According to DFT (LDA), yttrium tantalate (Cmmm) (remark: doubtful) has a conduction-band effective mass of 0.86 mₑ.
According to DFT-r2SCAN, TiMoVN3 (Imm2) has a formation energy per atom of -1.13 eV atom⁻¹.
At the DFT-r2SCAN level, Pb3HfNb2O9 (Cmmm) shows a cell volume per atom of 13.6 Å³ per atom.
According to DFT-r2SCAN, Cs4As3Cl3 (Cm) (+2% biaxial strain in the (001) plane) has a cell parameter a of 10.54 Å, a b lattice parameter of 9.202 Å, a length of lattice vector c of 9.499 Å, a ρ of 3.300 g/cm³, an average nearest-neighbour interatomic distance of 3.060 Å and a shortest Cl nearest-neighbour distance of 3.293 Å.